First-principles data

Crystal & Symmetry & Theory & Mean nearest-neighbour (NN) distance of tantalum for a coordination number of 15 [Å] \\
\hline
HfTaPt2Si2 & Pmn21 & r²SCAN & 2.996 \\